DFT results

At the r2SCAN level, a (01-12)-oriented surface of NbLiO3 (R3c, #161) (LiNbO3-type structure, 18.7 Å slab, relaxed in the 1×1 cell, cut between atomic planes 0.98 Å apart, with Li outermost on one side and O on the other, on the side cut with O outermost, for the O atom 0.88 Å below the outermost atom) (remark: may depend on the slab's thickness) shows an outward displacement from the ideal bulk position of 0.22 angstrom, an in-plane shift Δr_∥ from the bulk lattice site of 0.23 angstrom, a Bader effective charge Q of -1.24 e and a shortest O-Nb interatomic distance of 1.913 angstrom.

According to r2SCAN, near-interface V_O in a HfO2/SiO2/Si(001) heterostructure (0.2 Å into the Si from interface 4, the lower (001) face of Si against SiO2, at a site bonded to 2 Si) (remark: one site in one model; the same calculation in HSE06 missed its lab check) has a U_eff (q = -1) of -1.25 eV.

According to r2SCAN+rVV10//rev-vdW-DF2, Me-amd loss from adsorbed Al(Me-amd)(C2H5)2, giving Al(C2H5)2* + Me-amd*, on Al/Ni-terminated NiAl(110) (Me-amd: N,N'-dimethylacetamidinate) (remark: the same calculation in rev-vdW-DF2 missed its lab check) has an E_TS − E_IS, with the adsorbed reactant as initial state of 0.32 eV and a saddle-point energy with respect to the gaseous reactant of -1.32 eV.

According to r2SCAN, a freestanding 1.18 nm (001) film of NbAs (I4_1md, #109) (8 atomic layers, unlike faces with the top one Nb-terminated) (remark: not checked against measurements; magnetic here, unlike the bulk, perhaps spuriously) has an E − E_bulk per atom at 0 K of 0.369 eV per atom and a (E − E_bulk)/A at 0 K (A the nominal surface area) of 1.96 J/m2.

At the HSE06 level, a-In-Ga-Zn-O (In:Ga:Zn = 1:1:2) containing an O_i defect (at a site where it rests at charge 0 as a peroxide ion, with O bonded to Ga at 2.13 Å, Zn at 2.16 Å, In at 2.22 Å, and O bonded to Ga at 1.91 Å, Zn at 2.10 Å, Zn at 2.11 Å, Fermi level at the conduction band minimum, against ½O2) (remark: a learned potential made the glass; not checked against measurements, and a related check on crystals missed; one site in one model) shows an E^f (q = 0) of 1.21 eV.

At the HSE06 at r2SCAN's lattice level, N_O in wurtzite ZnO (charge -1, C3v symmetry, local vibrational mode: the highest of 3, 2-fold degenerate) (remark: its lab check passed, but had no case like this) shows a wave number within the harmonic approximation of 658 cm-1.

At the RPBE//rev-vdW-DF2 level, the reaction SiF2I2* → SiF2I* + I* on Si-terminated C49-TiSi2(021) (axes a < c < b) (remark: not checked against measurements; a pose with a barely broken bond is lower) shows an energy of reaction with all species adsorbed separately of -1.06 eV.

At the optB88-vdW//rev-vdW-DF2 level, the surface step CH3C(O)CC(CH3)O* + O* → CH3C(O)CC(CH2)O* + OH* on the (110) face of molybdenum (remark: not checked against measurements) shows an energy of reaction with all species adsorbed separately of 0.96 eV.